Computed values

| crystal | symmetry | case | functional | remark | result |
|---|---|---|---|---|---|
| C36 NbZn2 | P63/mmc | - | rev-vdW-DF2 | not checked against measurements | harmonic ΔG of formation at 200 °C -0.116 eV/atom; harmonic ΔG of formation at 300 °C -0.107 eV/atom; harmonic ΔG of formation at 400 °C -0.098 eV/atom |
| clean Cu(111) surface after uptake of 18.2 O atoms/nm² | - | reaction H2O(g) → O(surface) + H2(g), 0.66 nm² cell | rev-vdW-DF2//r2SCAN+rVV10 | r2SCAN+rVV10 missed its lab check; a rebuilt layer, which a real surface needn't reach; r2SCAN+rVV10's magnetism here may be an artefact | mean energy of reaction for building up this coverage from zero 1.04 eV |
| bare Co(0001) | - | Cl atom (bonded to 3 Co of the surface; one of 2 alike) of reacted Cl2 (split into 2 × Cl (on Co)), coverage 1.19 per nm² | r2SCAN ΔSCF on r2SCAN+rVV10 geometries | not checked against measurements; other products may be lower | change in Cl 2p3/2 binding energy from that of Cl bonded to Cl in Cl2 vapour, after adding the surface's pre-adsorption work function -4.24 eV; chlorine 2p3/2 binding energy shift excluding final-state relaxation (measured from Cl bonded to one neighbouring Cl in Cl2 vapour, aligned to the vacuum level by adding the adsorbate-free work function) -0.56 eV; final-state contribution ΔE_final to the Cl 2p3/2 BE shift from Cl bonded to a neighboring Cl in gaseous Cl2 (vacuum-referenced by adding the adsorbate-free surface's work function) -3.68 eV |
| ligand redistribution ScCl3(g) + SiH2I2(g) → ScCl2I(g) + SiH2ClI(g) | - | - | PBE0-D3(BJ)//ωB97X-D3(BJ) | not checked against measurements | ΔrH(298 K) -0.7 kJ/mol |
| gaseous AsOF | - | name: fluorooxoarsenic | ωB97M-V without VV10//ωB97X-D3(BJ) | - | dipole moment μ 3.15 D |
| Li2ZnSi | P63/mmc | r2SCAN structure | PBEsol | - | a-axis ρ₀λ figure of merit in the constant-mean-free-path approximation 28.8 ×10⁻¹⁶ Ω m²; ρ₀λ product along c (constant mean free path approximation) 122 ×10⁻¹⁶ Ω m²; ρλ (constant λ, from direction-averaged σ) 38.6 ×10⁻¹⁶ Ω m² |
| H/Ge(110) surface, H-covered everywhere but the reaction site | - | reaction NH3(g) → NH2* + H* (dissociative adsorption) at two bonded surface atoms (bare Ge and bare Ge), 1.36 nm² cell | HSE06-D3(BJ)//r2SCAN+rVV10 with a CCSD(T) cluster correction | r2SCAN+rVV10 missed its lab check on barriers | Ea from the adsorbed state 1.64 eV; TS energy vs. separated reactants 0.45 eV; Ea,rev 1.69 eV |
| the gas-phase reaction Zr(NMe2)3(OEt) → ZrH(NMe2)3 + MeCHO | - | - | PBE0-D3(BJ) | not checked against measurements; the saddle lies below the separated products | Δ‡H at 298 K (one step) 212.3 kJ/mol; molar entropy of activation for one step at 298 K and 1 bar -15 J/(mol K) |
| a-InGaO (In:Ga = 1:5) | - | nearest metal to an H on metal at an O vacancy holding one H (charge -1; with two electrons trapped on metals) | HSE06 ΔSCF on r2SCAN geometries | not checked against measurements; a learned potential made the glass; some sites include a lasting rearrangement of the glass; most sites are probably less stable than at charge +1 | dispersion (1 s.d.) of gallium 2p core-level shifts among the 6 such sites occupied by gallium 0.20 eV |
| cubic AlAs | - | Ge dopant on an Al site (Ge_Al), charge +1 | r²SCAN | such values missed their lab check, which had only other elements | Al 2p core-electron binding energy shift ΔCEBE referenced to defect-free bulk (initial-state model, mean of 11 atoms at a distance of 4.0 Å from the defect centre) 0.33 eV |
| interstitial H in amorphous In-Ga-O with an In/Ga atomic ratio of 1/1 | - | mean over sites | HISS | a learned potential made the glass; leaves out levels buried in the valence band, so may be too shallow | occupied Kohn-Sham level of H relative to the CBM, charge state -1 -3.00 eV |
| gas-phase reaction Zn(OEt)2 → ZnH(OEt) + MeCHO | - | - | PBE0-D3(BJ) | - | absolute value of the TS imaginary frequency 588 cm⁻¹; TS C-H bond distance (cleaving bond) 1.625 Å; TS Zn-O bond distance (cleaving bond) 2.017 Å; Zn···H separation in the TS structure for the nascent bond 1.631 Å |
| two-atom system of uncharged Ni and Zn in free space | - | lowest electronic state found, classical scattering by the repulsive part of the potential, by centre-of-mass energy | scalar-relativistic LDA | not checked against measurements | σm at 100 eV 3.45 Å²; σm at 300 eV 2.17 Å²; σm at 1000 eV 1.14 Å²; σm at 3000 eV 0.589 Å² |
| monoclinic-phase HfO2(010) capacitor with W(110) electrodes and 5.6 excess O atoms per nm² | - | Hf atom (bonded to 6 O at 2.01 to 2.30 Å and 1 N at 2.26 Å; bonded to the added N; 2.7 Å into the monoclinic HfO2(010) from the electrode's outer plane) at interstitial N (1.7 Å into the monoclinic HfO2(010) from the electrode's outer plane) in a stack | LAK ΔSCF on r2SCAN geometries | atoms' shifts narrowly missed their lab check; one small model of the interface; atoms move off their sites; a final state screened by an electron from the metal, up to 1 eV under the poorly screened one; the oxide's binding energies are probably too high | Hf 4f binding energy relative to gas-phase HfF4 (solid referenced to the Fermi level, gas to the vacuum level) -9.14 eV |
| pseudomorphic Pt on Rh(100) | - | 3 monolayers | r2SCAN+rVV10 | - | work function 5.89 eV; nearest-neighbour distance between first-layer atoms and substrate Rh atoms 2.73 Å; average Bader charge of the first-layer atoms -0.10 e; top-layer spin magnetic moment per atom (Hirshfeld, absolute value) 0.00 Bohr magnetons; d-band center of the top layer relative to the Fermi level -2.34 eV |
| Si | Fd-3m, no. 227 | interstitial N in the core of the full 60° dislocation, Burgers vector 1/2⟨110⟩, line along ⟨110⟩, glide plane (111), core structure: glide set, with a 5/7 ring and its core atoms paired along the line, one defect per 15.4 Å of line | r²SCAN | this method missed its lab check | defect–dislocation interaction energy at defect charge q = +1, with attraction counted as positive 1.80 eV; defect–dislocation interaction energy at defect charge q = -1, with attraction counted as positive 1.94 eV |
| the gas-phase dissociation BH(OiPr) → BH + OiPr | - | - | B2GP-PLYP-D3(BJ)//ωB97X-D3(BJ) | not checked against measurements | dissociation energy at 0 K 5.30 eV |
| an N dangling bond (backed by three Ga) near the interface of SiO2 on the polar faces of Al0.25Ga0.75N | - | 1.1 Å into the Al0.25Ga0.75N from interface 2, the N face, (000-1), of Al0.25Ga0.75N against SiO2 | HSE06 | one site in one model; this method failed its lab check on Si and SiC | ET,vert(0→-1) − EV(Al0.25Ga0.75N) 2.75 eV; energy gained by relaxing the defect in charge state -1 from the geometry of charge state 0 0.81 eV; ET,vert(-1→0) − EV(Al0.25Ga0.75N) 1.18 eV; energy gained by relaxing the defect in charge state 0 from the geometry of charge state -1 0.76 eV; configuration coordinate displacement ΔQ for the 0/-1 transition 2.2 amu^½ Å |
| O vacancy with added Cl near the amorphous SiO2/amorphous InGaZnO4 interface (model 2) | - | 1.7 Å into the amorphous SiO2 from interface 1 | HSE06 | one site in one model; shallow levels aren't counted; a nearby site is lower; a lower state of another sort isn't counted | q for E_VBM ≤ EF ≤ E_CBM in a-InGaZnO4 1 e |
| amorphous InGaZnO_x (In/Ga/Zn molar ratio 2/1/1) | - | O atom (bonded to 3 In; 3.40 Å from the defect) at interstitial H (charge -1; as a hydroxyl; nearest metals Ga at 2.5 Å, Ga at 2.6 Å, In at 2.7 Å, In at 2.7 Å and In at 2.8 Å) | HSE06 on r2SCAN geometries | such values missed their lab check; a learned potential made the glass; metals trap two of the electrons, and in HSE06 such forms are almost never as stable as charge +1; includes a lasting rearrangement of the glass; the sign means little, as η is near 1 | C_Q(¹⁷O) -3.33 MHz |
| the aqueous cleavage of the Si-As bond of SiH2(OH)-AsH2 (a cluster model of arsenic-doped silicon) by water | - | 3 further explicit waters, in pure water, direct path with no adduct | DLPNO-CCSD(T)/CBS//B3LYP-D4 plus ωB97M-V/SMD solvation | this method missed its lab check; the change with temperature is unreliable | log10 of the per-bond transition state theory rate in s⁻¹ at 80 °C in pure H2O -0.8; log10 of the per-bond transition state theory rate in s⁻¹ at 160 °C in pure H2O 0.5 |
| two-atom system of uncharged Al and Au in free space | - | lowest electronic state found, relative to the separate atoms | scalar-relativistic Hartree-Fock | not checked against measurements | V(r = 0.6 Å) 836.6 eV; V(r = 0.7 Å) 497.0 eV; V(r = 0.8 Å) 309.0 eV; V(r = 0.9 Å) 196.0 eV; V(r = 1 Å) 124.5 eV; V(r = 1.1 Å) 79.58 eV |
| one Cs atom on free-standing monolayer 1H-WS2 with one S vacancy in the upper face | - | where it lands from below | r2SCAN+rVV10 | this method missed its lab check | h above the central plane of the sheet -4.40 Å |
| freestanding (101)-oriented HfO2 thin film 8 cation layers thick, cut from the ferroelectric orthorhombic Pca2_1 phase | - | polar axis c, with 5 H2O taken up on each face per 36 Å² cell | r2SCAN on r2SCAN+rVV10 geometries | not checked against measurements; includes the effect of the field from its faces' net charge; it may have no barrier to the lower form; only metastable | slab energy in excess of the bulk crystal and free H2O at 0 K, divided by the total area of both surfaces -0.558 J m-2; energy with respect to the bulk monoclinic (P21/c) phase and isolated H2O at 0 K -96.9 meV per cation |